Simulation summary

| Compound | System | Method | Remark | C 1s core-electron binding energy (CEBE) from the adsorbate-free substrate's vacuum level on a scale anchored to one measured line [eV] |
|---|---|---|---|---|
| amorphous SiO2 with 4.1 OH per nm² | C atom (in a molecule with no bond to the surface; bonded to 3 H and O; one of 3 alike) of intact adsorbed SiPh(OMe)3, coverage 0.69 per nm² | HSE06 ΔSCF on r2SCAN+rVV10 geometries | its lab check passed, but had no case like this; one small patch, and a learned potential made the glass; the surface is metastable, as it has a lower form | 292.23 |